Computed values

When orthorhombic HfPtO4 (Cmmm) (Cmmm symmetry prior to relaxation) is calculated with r2SCAN+D3(BJ), the energy per atom referenced to the I41md structure is -18.60 meV per atom.